According to optB86b-vdW on r2SCAN geometries, dissolved Al in Pd2Si (P-62m) (rich limits set by the pure elements or spontaneous vacancies, ignoring other compounds) (remark: the same calculation in r2SCAN missed its lab check) has an equilibrium activation energy Q for diffusion via Pd vacancies in the Pd-rich limit, measured from its lowest-energy site of 5.54 eV and a Q (V_Pd mechanism, equilibrium, Si-rich, from the most stable site) of 1.68 eV.